{"formula": "Si self-diffusion in bulk diamond-cubic Si", "case": "charge 0", "xc": "PBEsol", "remark": "not checked against measurements; not relaxed in its magnetic state", "migration barrier of the Si vacancy [eV]": 0.17}